compound & symmetry & system & method & ε(0) \\
\hline
TlBiF6 & R-3 & +1.2% biaxial strain in the (10-10) plane & PBEsol & 9.5 \\